* WMoS2Se2 (space group P-6m2, No. 187): LDA V/N 18.2 Å^3/atom